Simulation summary

At the DFT-r2SCAN level, Ba2Ag2In (space group C2/m) shows a permittivity at 633 nm (ε1) of -4.5 and a permittivity at 633 nm (ε2) of 14.
At the DFT-r2SCAN level, Rh1 Sc3 (space group Immm, #71) shows a permittivity at 633 nm (ε1) of -1.2 and a permittivity at 633 nm (ε2) of 17.
At the DFT-r2SCAN level, Ga1 Ni1 Zr1 (space group P-62m, #189) shows a permittivity at 633 nm (ε1) of 11 and a permittivity at 633 nm (ε2) of 34.
At the DFT-r2SCAN level, Ca1 Cu10 In1 (space group Pmmm, #47) shows a permittivity at 633 nm (ε1) of -13 and a permittivity at 633 nm (ε2) of 12.
At the DFT-r2SCAN level, Mg2Ag6Al (space group P42/mnm) shows a permittivity at 633 nm (ε1) of -17 and a permittivity at 633 nm (ε2) of 11.
According to DFT-r2SCAN, ScFeGa (space group Imma) has a permittivity at 633 nm (ε1) of -2.2 and a permittivity at 633 nm (ε2) of 16.
At the DFT-r2SCAN level, La1 Mg2 Ni1 (space group Cmcm, #63) shows a permittivity at 633 nm (ε1) of -6.1 and a permittivity at 633 nm (ε2) of 26.
According to DFT-r2SCAN, Al1 Mg2 Y1 (space group P4/mmm, #123) has a permittivity at 633 nm (ε1) of 0.30 and a permittivity at 633 nm (ε2) of 18.